At the r²SCAN+rVV10 level, a single Ir adatom on clean InP(110) (remark: this method missed its lab check on barriers; the adatom is metastable, as it's lower once it enters or rearranges the surface; it may sink or react before it hops; it lies within the top layers, so is no ordinary adatom) shows a surface migration energy by the hopping mechanism, second easiest direction of 0.941 eV.